## unsupported (011) nanosheet comprising 8 cationic layers of orthorhombic Pca21-Hf₀.₅Zr₀.₅O₂, polar axis c, Hf and Zr in alternate planes, with 1 × (O replaced by N on the positive face and H⁺ added on the negative face) per 37 Å² cell
r2SCAN+rVV10 results
remark: not checked against measurements
mean cation Bader charge in cation layer 1 (counted from the polarization's positive face): 2.53 e
mean cation Bader charge in cation layer 2 (counted from the polarization's positive face): 2.61 e
mean cation Bader charge in cation layer 3 (counted from the polarization's positive face): 2.65 e
mean cation Bader charge in cation layer 4 (counted from the polarization's positive face): 2.66 e
mean cation Bader charge in cation layer 5 (counted from the polarization's positive face): 2.67 e
mean cation Bader charge in cation layer 6 (counted from the polarization's positive face): 2.67 e